First-principles data

Q: What does r2SCAN meta-GGA give for a Ga atom (bonded to 4 O; 2.85 Å from the defect) at interstitial H (charge -1; as H on metal; nearest metals Ga at 1.5 Å, Ga at 2.7 Å, Ga at 2.8 Å, Ga at 2.9 Å and Ga at 3.1 Å) in amorphous In-Ga-O with In:Ga = 1:5 (remark: such values missed their lab check; a learned potential made the glass; usually not the lowest form at this charge)?
A: The NQCC C_Q for Ga-71 is 22.4 MHz and the asymmetry η_Q of the quadrupole coupling tensor is 0.62.

Q: What does HSE06 on r²SCAN geometries give for a Ga atom (neighbours O at 1.84, 1.84 and 1.88 Å; H at 1.55 Å; nearest metal Zn at 3.01 Å; 1.55 Å from the defect) at an O vacancy with one H 3.9 Å away (charge -1; as H on metal; the missing O was bonded to 2 Ga and 2 Zn; the metals nearest to the vacant site are Ga at 1.4 Å, Ga at 1.7 Å, Ga at 2.1 Å, Ga at 3.0 Å and Ga at 3.6 Å) in amorphous Ga-Zn-O with Ga:Zn = 5:1 (remark: such values missed their lab check; a learned potential made the glass; metals trap two of the electrons; the sign means little, as η is near 1)?
A: The NQCC C_Q for Ga-71 is 21.0 MHz and the asymmetry η_Q of the quadrupole coupling tensor is 0.90.

Task: estimate the HSE06 on r²SCAN geometries result for a Ga atom (bonded to 4 O; 3.87 Å from the defect) at interstitial H (charge +1; as a hydroxyl; nearest metals Zn at 2.3 Å, Ga at 2.4 Å, Zn at 2.5 Å, Ga at 2.7 Å and Ga at 3.2 Å) in amorphous Ga-Zn-O with Ga:Zn = 2:1 (remark: such values missed their lab check; a learned potential made the glass; includes a lasting rearrangement of the glass).
Answer: NQCC C_Q for Ga-71 27.3 MHz